First-principles data

Calculations on one Ar atom in a-SiN:H ([H] = 20 at.%, cell composition Si₄₄N₆₂H₂₆) (bottleneck in one glass cell, ring composition 6 Si + 6 N, center-to-nearest-atom distance 1.03 Å in the unperturbed host, shortest contact r(Ar···H) = 2.16 Å) with r2SCAN+rVV10 (remark: the glass is a bond-switching model) yield a length of the hop over the barrier of 5.4 Å, a largest net move of an atom of the glass in the hop over the barrier of 1.1 Å, a barrier of that single hop from its shallower side (at coarser settings) of 1.93 eV and a barrier of that single hop from its deeper side (at coarser settings) of 3.56 eV. Calculations on one excess Ru atom in hydrogenated a-SiCN at 21 at.% H (most stable site in each amorphous cell, cell-averaged) with PBEsol on r2SCAN geometries (remark: not checked against measurements; the glass is a bond-switching model; the guest binds to a flaw of the glass in some cells; this method may prefer other sites; inside a band) yield a transition level above valence band (+1/0) of -0.04 eV. Calculations on a Zn atom (bonded to 4 O; 2.59 Å from the defect) at interstitial H (charge -1; as a hydroxyl; nearest metals In at 2.3 Å, Zn at 2.4 Å, Zn at 2.6 Å, In at 2.7 Å and Zn at 2.7 Å) in amorphous ternary oxide containing indium and zinc in a mole ratio of 1 to 3 with LAK on r2SCAN geometries (remark: such values missed their lab check; a learned potential made the glass; it may ionize in a larger cell; metals trap two of the electrons, and in HSE06 such forms are almost never as stable as charge +1; the sign means little, as η is near 1) yield a quadrupole coupling C_Q of ⁶⁷Zn of 20.8 MHz. Calculations on an O atom (bonded to 4 In at 2.11 to 2.21 Å) in a-In–Ga–Zn–O with cation ratio In:Ga:Zn = 4:1:1 (defect-free quenched configuration #1) with r2SCAN with semicore states (remark: such values missed their lab check; a learned potential made the glass) yield a quadrupole coupling C_Q of ¹⁷O of -1.53 MHz. Calculations on an isolated system of two neutral potassium atoms (lowest-energy state found, with respect to the isolated atoms) with scalar-relativistic LDA (remark: not checked against measurements) yield an interaction energy (1.1 Å apart) of 66.51 eV, an interaction energy (1.2 Å apart) of 47.92 eV, an interaction energy (1.3 Å apart) of 34.47 eV, an interaction energy (1.4 Å apart) of 24.88 eV, an interaction energy (1.5 Å apart) of 17.88 eV and an interaction energy (1.6 Å apart) of 12.77 eV. With CCSD(T)//ωB97X-D3(BJ), we obtain for dissociative ionization of gas-phase InHBr by electron impact to give InH⁺ + Br + 2e⁻ (remark: not checked against measurements) a thermochemical threshold energy at 0 K of 10.15 eV. With LAK ΔSCF on r2SCAN geometries, we obtain for an O atom (neighbours Zn at 1.94 Å (which has 4 O), Zn at 1.97 Å (4 O), Zn at 1.99 Å (4 O), In at 2.25 Å (6 O)) in a-In–Ga–Zn–O with cation ratio In:Ga:Zn = 1:1:2 (defect-free quenched configuration #3) (remark: not checked against measurements; a learned potential made the glass) a core-level O 1s binding-energy shift (relative to its element's mean in the defect-free film) of -0.02 eV. With r2SCAN meta-GGA, we obtain for wurtzite-type GaN with lutetium substituted on 8.33% of the cation sites ((0001)-oriented film at -1% biaxial strain, single Ga₄₄Lu₄N₄₈ special quasirandom structure) (remark: not checked against measurements) an electromechanical coupling kt² of 1.7 %. With transition-state theory on rev-vdW-DF2//r2SCAN+rVV10, we obtain for the reaction N-H* + TiCl4 → N-TiCl3* + HCl at a full inhibitor layer of acetylacetone (enol) (bound by Hacac + NH2* → C5H7O2* + NH3; 3.4 per nm²), less one molecule per cell, on a-Si₃N₄ with an areal density of 4.3 per nm² for NH₂ and 4.3 per nm² for NH (surface cell area 1.16 nm², p = 10 Pa) (remark: not checked against measurements; its edge-sharing tetrahedra may be unusually reactive; one patch of a glass that a learned potential made; the slab has a lower form; with estimated vibrations) a log10 of the net rate per site in s⁻¹, ignoring competing reactions (150 °C) of -15.3, a log10 of the net rate per site in s⁻¹, ignoring competing reactions (250 °C) of -12.6 and a log10 of the net rate per site in s⁻¹, ignoring competing reactions (350 °C) of -10.8. With DFT (PBEsol), we obtain for 5-atom Ta cluster on the Ti(0001) surface (most favorable adsorption geometry found, cluster unreacted with the surface) (remark: the same calculation in r2SCAN+rVV10 missed its lab check; the program warned about an electronic state; the slab's magnetism may be an artefact) a binding energy per atom against isolated adatoms (positive if bound) of 1.15 eV, an energy to detach one atom as an isolated adatom of 1.45 eV, an energy per atom relative to the bulk metal of 0.91 eV, a binding energy per atom against free atoms (positive if bound) of 8.02 eV and an energy to split into adsorbed clusters of 3 and 2 atoms of 1.36 eV. With RPBE//r2SCAN+rVV10, we obtain for the reaction O-H* + W(NtBu)2(NMe2)2 → O-W(NtBu)2(NMe2)* + HNMe2 (first ligand exchange) on α-cristobalite SiO2(101) with 4.9 single silanols per nm² (1.63 nm² cell) (remark: not checked against measurements) an adsorption energy before reaction (negative if bound) of 0.36 eV, a reaction energy (from the separated reactants to the separated products) of -0.35 eV, a reaction energy (from the separated reactants to the separated products, at the best site found) of -0.31 eV, a reaction energy (from the separated reactants to the adsorbed products, before desorption) of 0.52 eV and a desorption energy of the gaseous product of -0.88 eV. With r2SCAN with HSE06 band edges, we obtain for the Sr_{Ga} defect in gallium(III) arsenide (remark: a further charge may be stable; this method missed its lab check) a highest stable charge of 0.00 e and a lowest stable charge of -1 e. Calculations on gaseous Au(PF3) (name: (trifluorophosphine)gold) with ωB97M-V without VV10//ωB97X-D3(BJ) (remark: not checked against measurements) yield a mean static electronic polarizability of 9.94 Å³. With PBE0-D3(BJ), we obtain for gaseous [Sc(SMe)3]2 a shortest Sc-S distance (centre to ligand) of 2.366 Å, a longest Sc-S distance (centre to ligand) of 2.633 Å, an intrinsic atomic orbital charge on the central Sc of 1.02 e, a Bader charge on the central Sc of 1.84 e and a distance between the two central atoms of 2.908 Å. With r2SCAN ΔSCF on r2SCAN+rVV10 geometries, we obtain for a surface Hf atom (bonded to 6 O and H; 1.9 Å below the adsorbate-free surface's top heavy atom) beside intact adsorbed B2H6 on hydroxylated m-HfO₂(-111) slab with 2.3 singly coordinated and 2.3 bridge-bonded OH groups per nm² of surface (surface concentration Γ = 0.76 nm⁻²) (remark: its lab check passed, but had no case like this; its calibration, in a metal, may not carry over; at best metastable, as a reacted form is lower; less sure for a transition metal in a compound) a core-level Hf 4f7/2 binding energy (from the vacuum level of the adsorbate-free surface, calibrated to one measured line) of 21.51 eV. Calculations on the gas-phase dissociative ionization e⁻ + TaCl(NMe2) → TaCl⁺ + NMe2 + 2 e⁻ with B2GP-PLYP-D3(BJ)//ωB97X-D3(BJ) (remark: not checked against measurements; a ground state's spin is unsure) yield a thermochemical threshold energy at 0 K of 11.82 eV. With r2SCAN+rVV10 on rev-vdW-DF2 geometries, we obtain for an ordered monolayer of the thiol C12H23F3S (R-SH → RS* + ½ H2, R = 12,12,12-trifluorododecyl) on Ru(0001) (clean surface) (Γ = 4.54 molecules nm⁻², 2/cell) (remark: this kind of calculation missed its lab check; such changes were mostly too negative) a change in work function on coating of 0.23 eV. Calculations on a Ga atom (bonded to 4 O; 3.51 Å from the defect) at an O vacancy holding one H (charge -1; as H on metal; the missing O was bonded to 2 In, 1 Ga and 1 Zn; nearest metals In at 1.6 Å, In at 2.0 Å, Zn at 2.2 Å, Ga at 3.3 Å and Ga at 3.4 Å) in am-InGaZnO₄ with r2SCAN meta-GGA (remark: such values missed their lab check; a learned potential made the glass; metals trap two of the electrons, and in HSE06 such forms are almost never as stable as charge +1) yield a quadrupole coupling C_Q of ⁷¹Ga of -10.8 MHz and a field-gradient asymmetry η of 0.84. With rev-vdW-DF2, we obtain for the reaction Ir(acac)* + O* → Ir(CH3C(O)CC(CH3)O)* + OH* on Ir(211) (acac: acetylacetonate) a C-H distance in the transition state (breaking bond) of 1.55 Å, a H-O distance in the transition state (forming bond) of 1.12 Å, a magnitude of the transition state's imaginary frequency (rigid slab) of 710 cm-1, a net Bader charge on the adsorbate in the transition state of -0.93 e and a zero-point correction to the forward barrier of -0.18 eV. Calculations on reacted MeSH (split into CH3S (on Zr) and H (on O)) on hydroxylated monoclinic ZrO2(-111), with 4.5 bridging OH per nm² (coverage 0.75 per nm²) with r2SCAN on r2SCAN+rVV10 geometries (remark: other products may be lower) yield a shift of the vacuum level by the adsorbate (relative to the adsorbate-free surface) of 0.14 eV. Calculations on CH₃CH(CH₂)NC(CH₃)NCH(CH₃)CH₃ adsorbed on the Co/Si-terminated CoSi(100) surface with rev-vdW-DF2 (remark: this method missed its lab check) yield a formation energy (against CH4(g), NH3(g) and H2(g)) of 4.93 eV. Calculations on the B_{C}–Hᵢ center in cubic diamond (carbon) (charge 0, C1 but nearly Cs symmetry, local vibrational mode: the highest of 3, an asymmetric C-H-B stretch) with RPBE at r2SCAN's lattice yield a harmonic wavenumber of 2628 cm-1. With scalar-relativistic r2SCAN, we obtain for an isolated pair of neutral Li and Na atoms (lowest electronic state found, relative to the separate atoms) (remark: not checked against measurements) an interaction energy (2 Å apart) of 0.316 eV, an interaction energy (2.2 Å apart) of -0.125 eV and an interaction energy (2.4 Å apart) of -0.417 eV. With r2SCAN meta-GGA, we obtain for a Ga atom (bonded to 5 O; 3.76 Å from the defect) at interstitial H (charge -1; as H on metal; nearest metals Ga at 1.6 Å, Ga at 2.6 Å, Ga at 3.1 Å, Ga at 3.2 Å and Ga at 3.3 Å) in amorphous In-Ga oxide (In:Ga = 1:5) (remark: such values missed their lab check; a learned potential made the glass; usually not the lowest form at this charge) a quadrupole coupling C_Q of ⁷¹Ga of 18.2 MHz and a field-gradient asymmetry η of 0.80.